r2SCAN meta-GGA predicts that WC (#187) (structure type WC, [0001] tensile test at a constant 4 GPa confining pressure, otherwise relaxed, stress and strain zeroed after hydrostatic loading) has a distance between the W-C neighbours that the load stretches most (at 12.5% tensile strain) of 2.288 Å.